First-principles data

rutile ruthenia | DFT (PBE) (remark: doubtful: it includes the strain energy of another functional's geometry) | formation energy: -1.05 eV per atom; vs experiment: formation enthalpy -305 kJ/mol
cubic dimercury oxide (space group No. 224) | RPBE (remark: without LO-TO splitting) | highest zone-center phonon: 356 cm⁻¹
CsCl-type AlIr | DFT (PBEsol) | Poisson's ratio (Hill average): 0.324 | longitudinal speed of sound in a polycrystal: 5.278 km/s | transverse speed of sound in a polycrystal: 2.692 km/s | elastic Debye temperature: 378.5 K
SiSn (space group P3m1) | DFT (r2SCAN) | density of states within about 0.2 eV of the Fermi level: 0.151 states/eV per atom
tetragonal AlIn2N4Sc (space group No. 111) | DFT (r2SCAN) | elastic constant C33: 190.9 GPa | elastic constant C44: 91.57 GPa | Poisson's ratio (Hill average): 0.325 | longitudinal speed of sound in a polycrystal: 6.697 km/s | transverse speed of sound in a polycrystal: 3.411 km/s | elastic Debye temperature: 473.9 K
monoclinic GeN2OSi (space group No. 4) | HSE06+D3(BJ) | theoretical band gap: 5.44 eV
tetragonal BaO6SrZr2 (space group No. 123), biaxially strained by +1% in the (001) plane | rigid-ion Morse (force field) | energy relative to the unstrained cell: 3.788 meV/atom | mean in-plane stress, positive in tension: 4.053 GPa
rhombohedral strontium disilicide (space group No. 166) | MACE-MPA-0 (machine-learned potential) (remark: without LO-TO splitting) | highest zone-center phonon: 327 cm⁻¹
monoclinic O6ScY3 (space group No. 8) | DFT (PBE) | volume: 13.3 Å³ per atom
tetragonal BrClCs2 (space group No. 123) | HSE06@PBE | theoretical smallest direct gap: 5.568 eV
Sb2SeTe2, two-dimensional structure, biaxially strained in plane by +1.6% | HSE06@PBE (remark: doubtful) | electron affinity: 4.10 eV
tetragonal Nd2O4Pd (space group No. 139) | SevenNet-0 (machine-learned potential) | volume: 14.6 Å³ per atom